Task: estimate the r2SCAN result for SrP5 (strontium phosphide) [P21/m, no. 11].
Answer: worst-axis ρ0λ 127 ×10⁻¹⁶ Ω m²

Q: What does r2SCAN give for MgRuSn4 [I4/mcm]?
A: The worst-axis ρ0λ is 75.7 ×10⁻¹⁶ Ω m².

Q: What does r2SCAN give for Hf3CuBi intermetallic [C2/m, no. 12]?
A: The worst-axis ρ0λ is 40.8 ×10⁻¹⁶ Ω m².

Task: estimate the r2SCAN result for Ca2NiSi3 (calcium nickel silicide) [Fmmm, no. 69].
Answer: worst-axis ρ0λ 44.4 ×10⁻¹⁶ Ω m²

Q: What does r2SCAN give for AuRhSnSe3 (gold rhodium tin selenide) [Cmcm, no. 63]?
A: The worst-axis ρ0λ is 62.3 ×10⁻¹⁶ Ω m².

Q: What does r2SCAN give for Ba5Pd2Au intermetallic [I4/mcm, no. 140]?
A: The worst-axis ρ0λ is 59.6 ×10⁻¹⁶ Ω m².

Q: What does r2SCAN give for Mg3PdAu2Ga3 intermetallic [P-62m, no. 189]?
A: The worst-axis ρ0λ is 13.7 ×10⁻¹⁶ Ω m².

Q: What does r2SCAN give for Cs2Ni2US4 (cesium nickel uranium sulfide) [C2/m, no. 12]?
A: The worst-axis ρ0λ is 736 ×10⁻¹⁶ Ω m² and the current spin polarisation P is 100 %.

Q: What does r2SCAN give for La2Ir3GaAl4 intermetallic [P-4m2, no. 115]?
A: The worst-axis ρ0λ is 27.4 ×10⁻¹⁶ Ω m².

Q: What does r2SCAN give for TiRhPtAl [I-4m2]?
A: The worst-axis ρ0λ is 44.2 ×10⁻¹⁶ Ω m².

Task: estimate the r2SCAN result for Sc3V3Ru10B4 (scandium vanadium ruthenium boride) [Amm2, no. 38].
Answer: worst-axis ρ0λ 31.8 ×10⁻¹⁶ Ω m²

Q: What does r2SCAN give for CaNi2Pd [R-3m]?
A: The worst-axis ρ0λ is 21.9 ×10⁻¹⁶ Ω m² and the current spin polarisation P is 26 %.